Computed values

| compound | symmetry | system | theory | remark | result |
|---|---|---|---|---|---|
| TiNi₂Al₃ | P3̄m1, No. 164 | neutral nickel vacancy, 24-atom supercell | GGA-PBEsol | - | density of states within about 0.4 eV of the Fermi level 0.757 states/eV per atom |
| TaWMoP₃ | P3m1, No. 156 | - | r²SCAN | - | density of states within about 0.4 eV of the Fermi level 0.399 states/eV per atom |
| WHfSe₂Te₂ | P6̄m2, No. 187 | - | r2SCAN+D3(BJ) | - | density of states within about 0.4 eV of the Fermi level 0.357 states/eV per atom |
| ThGeSe | I4/mmm | neutral Th vacancy, 30-atom cell | r²SCAN | doubtful | density of states within about 0.4 eV of the Fermi level 0.307 states/eV per atom |
| Pt₈GeSi₃ | Pm, No. 6 | - | revTPSS | - | density of states within about 0.4 eV of the Fermi level 0.181 states/eV per atom |
| TaV₃P₄ | Cm, No. 8 | - | GGA-PBEsol | - | density of states within about 0.4 eV of the Fermi level 0.354 states/eV per atom |
| Co₂Ge (dicobalt germanide) | Pnma, No. 62 | arsenic at the germanium position, 25% As substitution | GGA-PBE | - | density of states within about 0.4 eV of the Fermi level 0.960 states/eV per atom; spin polarisation near the Fermi level -18.05 %; net spin moment of the cell 3.361 μB; largest spin moment on one atom 0.591 μB |
| NbWS4 | R3m | neutral S vacancy (site 1 of 4), 24-atom cell | PBE+D3(BJ) | - | density of states within about 0.4 eV of the Fermi level 0.413 states/eV per atom |
| TiNbAlC | P-3m1 | neutral Al vacancy, 32-atom cell | GGA-PBEsol | - | density of states within about 0.4 eV of the Fermi level 0.471 states/eV per atom |
| NbMoS2Se2 | P-6m2 | - | PBE+D2 | doubtful | density of states within about 0.4 eV of the Fermi level 0.426 states/eV per atom |
| Ta3Nb | Fm-3m | - | GGA-PBEsol | - | density of states within about 0.4 eV of the Fermi level 1.289 states/eV per atom |
| NaFeAs (sodium iron arsenide) | P4/nmm, No. 129 | neutral sodium vacancy, 24-atom supercell | LDA | - | density of states within about 0.4 eV of the Fermi level 0.617 states/eV per atom |
| rock-salt TiC | Fm-3m | O substituting for C, 1 in 16 | r²SCAN | - | density of states within about 0.4 eV of the Fermi level 0.173 states/eV per atom |
| NbSnPtSe₄S₂ | - | ultrathin sheet | GGA-PBEsol | doubtful | density of states within about 0.4 eV of the Fermi level 0.385 states/eV per atom |
| ZrMo₂ | I4₁/amd, No. 141 | neutral zirconium on the molybdenum site, -0.8% biaxial strain in the (001) plane, 24-atom supercell | r²SCAN | - | density of states within about 0.4 eV of the Fermi level 0.627 states/eV per atom |
| HfTaC₂ | R3̄m, No. 166 | neutral hafnium on the tantalum site, 28-atom supercell | GGA-PBE | - | density of states within about 0.4 eV of the Fermi level 0.248 states/eV per atom |